## 4H-silicon carbide (P6₃mc, #186), carbon divacancy, both on k sites of C, spin moment 1 μB in charge state -1 and 0 μB in charge state -2
HISS results
remark: this method missed its lab check
transition level above valence band (-1/-2): 3.24 eV
transition level below conduction band (-1/-2): 0.45 eV

## C (Fd-3m), O on C's site next to a vacancy of C, charge 0, spin 1, about C3v symmetry, nucleus: C with 3 C at 1.49 to 1.50 Å, with the most spin, mean of 3 alike
HSE06 results
principal ¹³C hyperfine value (smallest in size): 107 MHz
principal ¹³C hyperfine value (middle in size): 107 MHz
principal ¹³C hyperfine value (largest in size): 190 MHz
core-polarization part of the isotropic ¹³C hyperfine coupling: -30.8 MHz

## Si(001)-(2×1) slab with the remaining surface sites passivated by hydrogen, band of the Si-Cl stretch of Cl bonded to Si (the lower in wavenumber of 2 such; 2 modes per cell) at the reacting site after the step SiH2Cl2(g) → SiH2Cl* + Cl* (at the two atoms of one dimer (bare Si and bare C)), in-plane cell area of 2.4 nm²
rev-vdW-DF2 results
remark: the product may have lower forms
mean length of the stretching bonds: 2.079 Å

## L12 LaPb₃, r2SCAN lattice parameters and atomic positions
r2SCAN results
mean Fermi velocity: 9.46 ×10⁵ m/s